DFT results

[PBEsol] Sc2MnBiO6 [R3] (remark: doubtful: it includes the strain energy of another functional's geometry): E_f = -2.4 eV/atom
[PBE+D3(BJ)] BiSb3SeTe5 [R3m]: E_f = -0.2 eV/atom
[PBEsol] Ba2PbSnO6 [P4/mmm]: E_f = -2.1 eV/atom
[PBE] Sm2Y6Fe5C12 [C2/m]: E_f = -0.2 eV/atom